Computed values

At the r2SCAN level, beta-NaN<sub>3</sub> (started as R3m) shows an energy relative to the R-3m structure of -0.13 meV/atom.